Calculations on the reaction Ru(CH2CHCH2)(CH2CHCH)(cod)* → Ru(CH2CHCH2)(cod)* + CH2CHCH* on Ru(0001) (cod: 1,5-cyclooctadiene) with RPBE//rev-vdW-DF2 yield an energy barrier for the surface reaction from the adsorbed initial state of 0.48 eV.
Calculations on N on O's site in α-Ga2O3 (space group R-3c) (charge -1, no free-carrier scattering, 1e20 defects/cm³, averaged over directions) with PBEsol (partly with r2SCAN force constants) + T-matrix and Boltzmann transport (remark: the same calculation in r2SCAN missed its lab check on dopants that give free carriers) yield a lattice thermal conductivity at 300 K with defect scattering from the mass difference only of 15.2 W m-1 K-1.
With DFT-r2SCAN, we obtain for a Ga atom (bonded to 5 O; 2.57 Å from the defect) at interstitial H (charge -1; as H on metal; nearest metals Zn at 1.9 Å, In at 1.9 Å, Ga at 2.6 Å, In at 2.8 Å and Zn at 2.8 Å) in a-InGaZnO (In:Ga:Zn = 1:3:2) (remark: not checked against measurements; a learned potential made the glass; usually not the lowest form at this charge; includes a lasting rearrangement of the glass; without the cell's charged background, about 0.2 eV higher per unit of positive charge; with the core hole its sign may differ) a Ga 1s BE shift (initial state only) vs. mean Ga BE of the defect-free film of -0.01 eV and a defect-induced initial-state shift in the Ga 1s binding energy of the same atom of 0.07 eV.
With DFT-r2SCAN, we obtain for near-interfacial C-site Si in the SiO2/4H-SiC(1-100) system (0.2 Å deep in the a-SiO2 layer measured from interface 1, bonded to 1 O and 3 Si) (remark: one site in one model; one charge is only metastable; the same calculation in HSE06 missed its lab check) a Fermi level above the 4H-SiC VBM at which charge states 0 and -1 have equal formation energy of 3.10 eV and a Fermi level above the 4H-SiC VBM at which charge states -1 and -2 have equal formation energy of 3.53 eV.
With r2SCAN on r2SCAN+rVV10 geometries, we obtain for a C atom (in C8H25N4Sn; bonded to 3 H and N; one of 8 alike) of reacted Sn(NMe2)4 (turned into C8H25N4Sn (with H from the slab, on O)) on amorphous SiO2 with 4.1 OH groups/nm² (areal coverage of 0.69 per square nanometer) (remark: one small patch, and a learned potential made the glass; the surface is metastable, as it has a lower form; other products may be lower) a ground-state partial charge on C from Bader analysis of 0.47 e, a net Bader charge of the core-ionized carbon atom, core-hole charge included of -0.72 e, a Bader electrons gained by the adsorbate upon core-hole creation (overestimates the charge transfer) of 0.08 and a spread of the C 1s initial-state shifts across like atoms (highest minus lowest) of 1.10 eV.
With HSE06 (partly with r2SCAN force constants) + T-matrix and Boltzmann transport, we obtain for Se incorporated on the Ge sublattice (Se(Ge)) in zinc-blende Ge0.5Si0.5 (ordered model, q = +1, S = 1/2, without phonon-carrier scattering) (remark: the same calculation in r2SCAN missed its lab check on dopants that give free carriers; leaves out scattering by the defect's spin or reorientation; from a small supercell, whose images affect the defect strongly; the real, disordered material conducts heat much less well) a kL (300 K, defect conc. 1e17 cm⁻³) of 132 W m-1 K-1, a κL at 300 K with 1 × 10¹⁸ defects/cm³ of 124 W m-1 K-1, a phonon thermal conductivity at 300 K and a defect density of 1 × 10¹⁹ cm⁻³ of 90.8 W m-1 K-1, a lattice heat conductivity for 1 × 10²⁰ defects per cubic centimetre at 300 K of 42.2 W m-1 K-1 and a lattice thermal conductivity at 300 K for a defect concentration of 1 × 10²¹ cm⁻³ of 14.0 W m-1 K-1.
With DFT-r2SCAN, we obtain for La incorporated on the Hf sublattice paired with a vacant O site (La(Hf)–Va(O)) in monoclinic HfO2 (space group P21/c, monoclinic) (q = +1, 3-fold coordinated O site, host O–Hf bond lengths 2.04–2.14 Å) a Bader charge on a single O atom at 5.0 Å from the defect centre of -1.33 e and a Bader charge on a single Hf atom at 5.1 Å from the defect centre of 2.65 e.
With ωB97M-V/SMD//B3LYP-D4, we obtain for the first transition state in the aqueous cleavage of the Hf-O bond of Hf(OH)3-OY(OH)2(H2O) (a cluster model of doped or mixed HfO2) by HCl (3 further explicit waters, etchant at 1 mol/L, its parts already together, a path on which the metal first binds the new group; at this point: Hf-Cl forms) a Wiberg bond index of the Hf–O bond to the leaving group of 0.50, a central Hf atomic charge (IAO) of 1.68 e, a net atomic charge of the leaving O from IAO population analysis of -0.82 e and a Wiberg index of the developing Hf···Cl bond of 0.22.
Calculations on the reaction HI(g) → I(surface) + 1/2 H2(g) on Ir(111) + 5.2 I/nm² (adsorbed on the bare surface) (simulation cell with a 0.76 nm² cross-section parallel to the surface) with r2SCAN+rVV10 (remark: this method missed its lab check) yield a mean ΔE_rxn from zero up to this coverage of -2.08 eV.
With DFT-HSE06, we obtain for C on Al's site in α-Al2O3 (space group R-3c) (charge 0, spin 1/2, about C3 symmetry, nucleus: O with 3 Al at 1.76 to 1.86 Å, 2.63 Å from the atom with the most spin, mean of 3 alike) a local p-channel spin population (PAW-sphere projection) of 0.008 electrons.
With HSE06-D3(BJ)//r2SCAN+rVV10, we obtain for the reaction O-AlEt2* + H2O → O-AlEt(OH)* + C2H6 (co-reactant's ligand exchange; following O-H* + AlEt3 → O-AlEt2* + C2H6; the grafted Al is bonded to one O and one OH of the surface) on amorphous InGaZnO4 with 6.9 OH/nm² (cell cross-section 1.16 nm² parallel to the surface) (remark: not checked against measurements; one patch of a glass that a learned potential made; the reference surface relaxed to a lower form) a pre-reaction adsorption energy, negative when bound of -0.70 eV, an energy of reaction between isolated reactants and isolated products of -0.62 eV, an E(separated products, best site found) − E(separated reactants) of -1.70 eV, an energy of the adsorbed products relative to the separated reactants, before desorption of -0.83 eV and an E_des of the gaseous product of 0.21 eV.
Calculations on the dissociation of adsorbed CH3OH into adsorbed CH2OH and H on Mo(110) with 2.3 preadsorbed Cp ligands per nm² (1.75 nm² of surface per periodic cell) with RPBE//rev-vdW-DF2 (remark: any barrier to entering the layer is left out) yield a saddle-point energy with respect to the gaseous reactant of 1.07 eV.
With HISS, we obtain for Cl on O's site in amorphous In-Ga-Zn oxide (In:Ga:Zn = 5:1:3) (mean over sites, Fermi level at the conduction band minimum, against ½Cl2 and ½O2) (remark: a learned potential made the glass; not checked against measurements; some sites trap no further electrons) a formation energy in charge state +1 of 1.85 eV.
With transition-state theory on r2SCAN+rVV10 (no better than guessing on published processes), we obtain for the initial uptake of MoCl5 after the inhibitor acetylacetone (enol) (100 Pa; a layer with a one-molecule gap in each cell wherever it stays) on bare Co(0001) vs. a-SiO2 (4.1 OH/nm²) (at 10 Pa precursor) (remark: this method missed its lab check on sticking probabilities; first steps on ideal surfaces, not a film's selectivity; one patch of a glass that a learned potential made; the slab has a lower form; this approach missed its lab check on selectivity; uptake on Co(0001) may be too high; uptake on SiO2 may be too low) an orders of magnitude by which uptake on Co(0001) is faster than on SiO2 at 250 °C of 1.0, an orders of magnitude by which uptake on Co(0001) is faster than on SiO2 at 400 °C of 1.8 and an orders of magnitude by which uptake on Co(0001) is faster than on SiO2 at 550 °C of 2.2.
With scalar-relativistic r2SCAN, we obtain for the K + Ta system (two neutral atoms in free space) (lowest-energy spin-unrestricted solution found) a ⟨S²⟩(R = 2.2 Å) of 6.03, a ⟨S²⟩(R = 2.4 Å) of 6.04, a ⟨S²⟩(R = 2.6 Å) of 6.05 and a ⟨S²⟩(R = 2.8 Å) of 6.05.
With r2SCAN-D4//ωB97X-D3(BJ), we obtain for the gas-phase electron-impact dissociative ionization e + CHFClI → CHFI⁺ + Cl + 2e a thermodynamic threshold energy at 0 K of 11.46 eV.
With rev-vdW-DF2//r2SCAN+rVV10, we obtain for the reaction NH2* + H* → NH3(g) (recombinative desorption) at two neighbouring top atoms (Ga-NH2 and Ga-H) on −1.5% in-plane-strained GaN(0001) surface covered with H apart from the reacting site (θ_H = 0.75 ML, cell area 1.02 nm²) (remark: not checked against measurements; the surface rearranged as it relaxed) a reaction energy to the separated products of 2.71 eV, a reaction energy to the adsorbed products, before desorption of 1.06 eV and an E_des of the gaseous product of 1.65 eV.
With ωB97M-V//r2SCAN+rVV10, we obtain for the etch reaction ZrF4(s) + pyridine(g) → ZrF4(py)(g) (py = pyridine) of solid ZrF4 (space group C2/c) (remark: only r2SCAN+rVV10 has a lab check's verdict) an overall ΔE per removed atom of 1.50 eV.
Calculations on Mo substituting for Si at the coincidence interface of tetragonal MoSi2(110) with Ti(0001) (substituting on the most open Si site, one antisite atom per 0.71 nm², matched at 4:9 surface cells, rotated by 0.1°, Ti strained by 2.8% and 2.5%) with DFT-r2SCAN (remark: not checked against measurements; an idealized interface, with no sites tried inside the Ti; an atom of the other material was displaced; the antisite atom relaxes over 1 Å off that site) yield an E_seg vs. substitutional solute in bulk MoSi2 (E_seg < 0: segregation favored) of -2.68 eV.
Calculations on B incorporated on the Al sublattice (B(Al)) in wurtzite AlN (space group P63mc, hexagonal) (charge +1, spin 1/2, about Cs symmetry, nucleus: Al with 4 N at 1.87 to 1.90 Å, 1.9 Å from the atom with the most spin) with r2SCAN on HSE06 geometries (remark: the isotropic part lacks core polarization) yield a ²⁷Al isotropic hyperfine coupling constant of -25.7 MHz and a ²⁷Al anisotropic hyperfine constant b (A∥ = a + 2b) of 1.17 MHz.
Calculations on the ReCl2⁻ + O dissociation channel of electron attachment to an isolated ReOCl2 molecule with B2GP-PLYP-D3(BJ)//ωB97X-D3(BJ) (remark: not checked against measurements) yield a thermodynamic threshold energy at 0 K of 4.52 eV.
Calculations on orthorhombic La3Tl5 (space group Cmcm, orthorhombic) (r2SCAN-optimized geometry with lattice parameters b < a < c) with DFT-HSE06 yield a ρλ along the a axis at constant λ of 29.2 ×10⁻¹⁶ Ω m², a (ρ₀λ)_b, constant mean free path of 37.5 ×10⁻¹⁶ Ω m², a ρλ along the c axis at constant λ of 28.3 ×10⁻¹⁶ Ω m² and a ρ·λ (constant-MFP model, with ρ taken as 3/Tr σ) of 31.2 ×10⁻¹⁶ Ω m².
Calculations on a surface Cu atom (bonded to H and 8 Cu, and to Si of the adsorbate; 0.1 Å above the adsorbate-free surface's top heavy atom; Cu-Cu 2.47 to 2.68 Å, Cu-adsorbate Si 2.38 Å; one of 2 alike) beside reacted SiH4 (split into SiH2 (on Cu) and 2 × H (on Cu)) on uncovered (100) face of copper (areal coverage of 0.99 per square nanometer) with r2SCAN ΔSCF on r2SCAN+rVV10 geometries (remark: its lab check passed, but had no case like this; other products may be lower) yield a Cu 2p3/2 core-level binding energy relative to EF (calibrated against one experimental peak) of 933.05 eV, a ΔBE(Cu 2p3/2) vs. the substrate peak of 0.25 eV, a Cu 2p3/2 initial-state shift vs. the substrate line of 0.39 eV and a final-state (screening) contribution to the Cu 2p3/2 binding energy shift from the substrate line of -0.14 eV.
Calculations on the elementary step SiHN(CH3)2* + * → SiN(CH3)2* + H* on NiSi2(111) with Si termination with RPBE//rev-vdW-DF2 (remark: not checked against measurements) yield a ΔE of reaction with adsorbates at infinite separation of -0.16 eV.
With PBE0-D3(BJ)//ωB97X-D3(BJ), we obtain for the gas-phase dissociative electron attachment e⁻ + Ru(dmae) → Ru⁻ + dmae (dmae: 2-dimethylaminoethoxo) (remark: not checked against measurements; a ground state's spin is unsure; an atom's spin-orbit lowering may be too small) a thermodynamic threshold energy at 0 K of 2.16 eV.
Calculations on a shorted capacitor of wurtzite Al0.67Sc0.33N (0001) between Al(111) electrodes (8 cation planes thick, ordered alloy with zigzag chains of the rarer cation, fcc Al strained to fit the film, abrupt single-domain model) with TASK on r2SCAN+rVV10 geometries (remark: not checked against measurements; an electrode reconstructed) yield an out-of-plane electric field Ez inside the film (negative if antiparallel to P) of 1.2 MV/cm.
With ωB97M(2)//PBE0-D3(BJ), we obtain for the gas-phase reaction Cu(acac)(CO) → Cu(acac) + CO (acac: acetylacetonato) (remark: this method missed its lab check) a bond dissociation enthalpy at 298 K of 172.8 kJ/mol.
With LAK on r2SCAN geometries, we obtain for an O atom (bonded to 1 In and 2 Ga; 3.28 Å from the defect) at interstitial H (charge +1; as a hydroxyl; nearest metals Ga at 2.4 Å, Ga at 2.5 Å, Ga at 2.8 Å, Ga at 2.8 Å and In at 3.2 Å) in a-InGaZnO (In:Ga:Zn = 2:3:1) (remark: such values missed their lab check; a learned potential made the glass) a ¹⁷O C_Q of 4.70 MHz.
Calculations on 2D In2Se3 (monolayer, structure type α-In2Se3) (-1% isotropic in-plane strain, all dipoles reversed in unison, cell fixed along the path) with DFT-r2SCAN (remark: not checked against measurements) yield a switching barrier of 45.09 meV per 5-atom cell.
Calculations on interstitial H in amorphous In-Zn oxide (In:Zn = 1:2) (156-atom sample no. 2, Fermi level at the conduction band minimum, against ½H2) with DFT-HSE06 (remark: a learned potential made the glass; the activation energy is too high, to judge by measurements; corrected for the glass's own relaxation) yield an E_form,min + E_mig (long-range), charge +1 of -0.03 eV.
With HSE06 on r2SCAN+rVV10 geometries, we obtain for Ti-alloyed polar Pca2₁ Hf0.5Zr0.5O2 with Ti on 18.8% of cation sites (zero pressure, single Hf13Zr13Ti6O64 SQS realization, lowest switching path found with all atoms free to move independently, 32 f.u.) (remark: not checked against measurements) a switching barrier Eb of 13.9 meV per formula unit.
Calculations on dissociative ionization of gaseous CClI2 into CI2 + Cl⁺ + 2 e⁻ by electron impact with ωB97M-V//ωB97X-D3(BJ) (remark: not checked against measurements) yield a thermodynamic threshold energy at 0 K of 16.16 eV.